With r²SCAN, we obtain for the vacancy–F complex (V_Hf–F_O) in monoclinic HfO₂ (space group No. 14) (charge -3, on the O site with 3 Hf at 2.04 to 2.14 Å, atom: O with 2 Hf at 1.92 to 1.98 Å, 2.2 Å from the defect) a net Bader charge on O in the ground state of -1.20 e and a Bader charge difference Δq of O (defective minus pristine crystal) of 0.09 e.